Simulation summary

crystal; case; theory; remark; log10(kf/s⁻¹) at 200 °C; log10(kf/s⁻¹) at 300 °C; log10(kf/s⁻¹) at 400 °C; log10(k_rev/s⁻¹) at 300 °C, per site at unit coverages
the reaction Al(Me-amd)(CH3)* → Al(CH3)* + Me-amd* on Ru(10-11); Me-amd: N,N'-dimethylacetamidinate; harmonic transition-state theory on rev-vdW-DF2; this method missed its lab check on barriers; 9.1; 9.8; 10.2; 6.5
the reaction MoCp2Cl* → MoCp2* + Cl* on Mo(110); -; harmonic transition-state theory on r2SCAN+rVV10//rev-vdW-DF2; "the same calculation in rev-vdW-DF2 missed its lab check on barriers; the barrier may be far too high, as the path may not begin at the reactant's lowest pose"; 5.6; 7.0; 8.1; 4.3